Simulation summary

SiMe3Cl adsorbed on bare tetragonal SrTiO3(001), SrO-ended, molecular adsorption, coverage 0.83 nm⁻² by r2SCAN+rVV10 (remark: the real surface's reconstruction is left out; at best metastable, as a reacted form is lower in r2SCAN+rVV10) → shortest interfacial Cl-Sr bond, adsorbate Cl to substrate Sr 3.27 Å, largest change in Si–Cl bond distance upon adsorption 0.031 Å, largest change in C–H bond distance upon adsorption 0.015 Å